rev-vdW-DF2 run on AlH₂Cl adsorbate on Al/Cu-terminated η2-CuAl(001) slab (axes b < c < a) finished: nearest surface Cu distance from adsorbate Al = 2.58 angstrom, shortest bond from adsorbate Al to surface Al = 2.71 angstrom, nearest surface Al distance from adsorbate H = 1.72 angstrom, intra-adsorbate Al–Cl bond length = 2.13 angstrom, largest Al-H bond length inside the adsorbate = 1.76 angstrom